We ran TM on ZrTaSn2S8 (space group C2/m) (remark: doubtful: it includes the strain energy of another functional's geometry) and found that its formation energy is -0.91 eV per atom. We ran DFT-PBEsol on ZnIn₂TiO₆ (space group R3, rhombohedral) and found that its volume is 11.5 Å³ per atom.